Task: estimate the r²SCAN and r²SCAN+rVV10 result for HfZrS6 (Pm).
Answer: high-frequency dielectric constant 6.89, lattice contribution to the static dielectric constant 3.19, index of refraction 2.62, linear birefringence 0.536, reflectivity below the band gap 0.201 and electronic polarisability 26.2 Å³ per formula unit

Q: What does r²SCAN give for Sc6SeO12 (R-3)?
A: The high-frequency dielectric constant is 4.49, the lattice contribution to the static dielectric constant is 13.8, the index of refraction is 2.12, the linear birefringence is 0.041, the reflectivity below the band gap is 0.129 and the electronic polarisability is 26.7 Å³ per formula unit.

Q: What does r²SCAN give for SrCaTi2N4 (P4mm)?
A: The high-frequency dielectric constant is 7.36, the lattice contribution to the static dielectric constant is 21.8, the index of refraction is 2.71, the linear birefringence is 0.153, the reflectivity below the band gap is 0.213 and the electronic polarisability is 18.1 Å³ per formula unit.

Q: What does r²SCAN give for Sr2Sn (Pnma)?
A: The high-frequency dielectric constant is 13.4, the lattice contribution to the static dielectric constant is 10.3, the index of refraction is 3.66, the linear birefringence is 0.123, the reflectivity below the band gap is 0.326 and the electronic polarisability is 22.1 Å³ per formula unit.